First-principles data

Ba2LaAg6 (P6/mmm) by DFT-r2SCAN -> absorptive part of the interband relative permittivity at 3 eV 5.4, absorptive part of the interband relative permittivity at 5 eV 4.2
monoclinic Na3Tl2TaSe6 (C2/m) by r²SCAN+rVV10 -> absorptive part of the interband relative permittivity at 3 eV 4.1, absorptive part of the interband relative permittivity at 5 eV 8.4